First-principles data

rhombohedral Ca3SiO5, p-type conduction by HSE06 + SOC => absolute Seebeck coefficient S(T = 900 K) at doping level N = 1e+18 cm⁻³ 744 uV/K, absolute Seebeck coefficient S(T = 900 K) at doping level N = 1e+19 cm⁻³ 545 uV/K, absolute Seebeck coefficient S(T = 900 K) at doping level N = 1e+20 cm⁻³ 346 uV/K, absolute Seebeck coefficient S(T = 900 K) at doping level N = 1e+21 cm⁻³ 136 uV/K